| Formula | Symmetry | Functional | Result |
|---|---|---|---|
| In2Ta4O11 | R-3c | HSE | formation enthalpy -2.52 eV/atom |
| Ti-Cu-Al compound TiCuAl | Imma | r²SCAN | net magnetization 0.44 Bohr magnetons per atom |
| Yb-Ga compound Yb₃Ga₈ | Immm | r²SCAN | ρ 8.05 g cm⁻³; formation energy with respect to competing phases 12 meV atom⁻¹; cohesion energy 3.16 eV/atom; N(E_F) 0.58 per eV per atom |
| Sr₃HgTa₂O₉ (strontium mercury tantalum oxide) | P3̄m1 | r²SCAN | formation enthalpy -2.82 eV/atom |
| KSeO₂Cl | P2₁/m | r²SCAN | highest zone-centre vibrational wavenumber excluding the longitudinal-optical (LO) shift 910 1/cm; phonon frequency ω of the strongest Raman-active mode with 120 < ω < 400 cm⁻¹ 151 1/cm; dS/dΩ of the strongest Raman line within 120–400 cm⁻¹ 5464.6 10⁻⁹ per cm and steradian; total Raman scattering efficiency in the 120–400 cm⁻¹ range (excluding LO modes) 6340.8 10⁻⁹ per cm and steradian; integrated intensity of the strongest Raman peak between 120 and 400 cm⁻¹ relative to the whole spectrum 17 % |
| Na₂Zn₂AsP | P6̄m2 | r²SCAN | average volume per atom 20.8 Å³ per atom |
| KH₂SI | Pmma | rev-vdW-DF2 | ρ 2.25 g cm⁻³; formation energy with respect to competing phases 33 meV atom⁻¹ |
| Ge(NH₂)₂ | Pbcn | r2SCAN+rVV10 | average volume per atom 9.4 Å³ per atom |